N_i-Ti_Si in 4H-SiC (P6_3mc) (4H polytype, charge 0, spin 1/2, on the quasi-cubic site of Si, about Cs symmetry, nucleus: Ti with 1 N at 1.92 Å and 4 C at 2.01 to 2.06 Å, part of the defect, 1.92 Å from the atom with the most spin) was studied in HSE06 (remark: transition-metal guests' couplings missed their lab check), where its principal titanium-47 hyperfine parameter closest to zero equals 2.37 MHz, its intermediate-magnitude principal value of the ⁴⁷Ti hyperfine tensor equals 2.52 MHz, its ⁴⁷Ti principal hyperfine coupling constant (largest in magnitude) equals 4.13 MHz and its core-polarization contribution to the ⁴⁷Ti isotropic hyperfine coupling equals -0.95 MHz.